Computed values

TiAl3-type Pd<sub>3</sub>Ta was studied in r²SCAN, where its plasma frequency equals 4.53 eV, its rms Fermi velocity equals 5.98 ×10⁵ m/s, its resistivity times mean free path equals 15.0 ×10⁻¹⁶ Ω m², its lowest plasma frequency equals 4.02 eV, its highest plasma frequency equals 4.77 eV and its resistivity times mean free path along best axis equals 13.9 ×10⁻¹⁶ Ω m².

VCo4Al5 (P4/mmm) was studied in r²SCAN, where its plasma frequency equals 2.54 eV, its rms Fermi velocity equals 3.89 ×10⁵ m/s, its resistivity times mean free path equals 30.7 ×10⁻¹⁶ Ω m², its lowest plasma frequency equals 1.25 eV, its highest plasma frequency equals 2.98 eV and its resistivity times mean free path along best axis equals 22.6 ×10⁻¹⁶ Ω m².

Within r²SCAN, Ga<sub>3</sub>Ag<sub>5</sub>Ba<sub>2</sub> (P-4m2) is found to have a plasma frequency of 4.06 eV, a rms Fermi velocity of 6.46 ×10⁵ m/s, a resistivity times mean free path of 20.2 ×10⁻¹⁶ Ω m², a lowest plasma frequency of 2.90 eV, a highest plasma frequency of 4.53 eV and a resistivity times mean free path along best axis of 16.5 ×10⁻¹⁶ Ω m².

Heusler GaFeCo<sub>2</sub> was studied in r²SCAN, where its plasma frequency equals 5.96 eV, its rms Fermi velocity equals 6.80 ×10⁵ m/s, its resistivity times mean free path equals 11.1 ×10⁻¹⁶ Ω m² and its spin polarisation of current equals 92 %.

Within r²SCAN+rVV10, La4AuSe2S (P2/m) is found to have a plasma frequency of 2.66 eV, a rms Fermi velocity of 3.03 ×10⁵ m/s, a resistivity times mean free path of 23.7 ×10⁻¹⁶ Ω m², a lowest plasma frequency of 2.19 eV, a highest plasma frequency of 3.25 eV and a resistivity times mean free path along best axis of 16.5 ×10⁻¹⁶ Ω m².

Within r²SCAN, InIrCe (P-62m) is found to have a plasma frequency of 1.86 eV, a rms Fermi velocity of 1.58 ×10⁵ m/s, a resistivity times mean free path of 25.8 ×10⁻¹⁶ Ω m², a lowest plasma frequency of 1.58 eV, a highest plasma frequency of 2.32 eV and a resistivity times mean free path along best axis of 19.1 ×10⁻¹⁶ Ω m².

Within r²SCAN, ZnRu<sub>4</sub>Y<sub>5</sub> (P4/mmm) is found to have a plasma frequency of 5.42 eV, a rms Fermi velocity of 5.70 ×10⁵ m/s, a resistivity times mean free path of 10.2 ×10⁻¹⁶ Ω m², a lowest plasma frequency of 5.10 eV, a highest plasma frequency of 5.58 eV and a resistivity times mean free path along best axis of 9.69 ×10⁻¹⁶ Ω m².

Zn<sub>4</sub>Cu<sub>2</sub>Y (I4/mmm) was studied in r²SCAN, where its plasma frequency equals 5.29 eV, its rms Fermi velocity equals 7.25 ×10⁵ m/s, its resistivity times mean free path equals 13.3 ×10⁻¹⁶ Ω m², its lowest plasma frequency equals 5.02 eV, its highest plasma frequency equals 5.80 eV and its resistivity times mean free path along best axis equals 11.5 ×10⁻¹⁶ Ω m².

Within r²SCAN, CrW<sub>5</sub> (Cmmm) is found to have a plasma frequency of 5.77 eV, a rms Fermi velocity of 6.64 ×10⁵ m/s, a resistivity times mean free path of 10.4 ×10⁻¹⁶ Ω m², a lowest plasma frequency of 5.68 eV, a highest plasma frequency of 5.86 eV and a resistivity times mean free path along best axis of 9.89 ×10⁻¹⁶ Ω m².

Within r²SCAN, Pt<sub>6</sub>RhTi<sub>2</sub> (C2/m) is found to have a plasma frequency of 3.68 eV, a rms Fermi velocity of 3.30 ×10⁵ m/s, a resistivity times mean free path of 12.9 ×10⁻¹⁶ Ω m², a lowest plasma frequency of 3.22 eV, a highest plasma frequency of 4.08 eV and a resistivity times mean free path along best axis of 10.3 ×10⁻¹⁶ Ω m².

Within r²SCAN, GaZn<sub>4</sub> (C2/m) is found to have a plasma frequency of 9.01 eV, a rms Fermi velocity of 14.3 ×10⁵ m/s, a resistivity times mean free path of 9.13 ×10⁻¹⁶ Ω m², a lowest plasma frequency of 6.82 eV, a highest plasma frequency of 10.11 eV and a resistivity times mean free path along best axis of 7.47 ×10⁻¹⁶ Ω m².

SnGaPd (Pnma) was studied in r²SCAN, where its plasma frequency equals 5.14 eV, its rms Fermi velocity equals 7.80 ×10⁵ m/s, its resistivity times mean free path equals 15.0 ×10⁻¹⁶ Ω m², its lowest plasma frequency equals 4.76 eV, its highest plasma frequency equals 5.57 eV and its resistivity times mean free path along best axis equals 12.8 ×10⁻¹⁶ Ω m².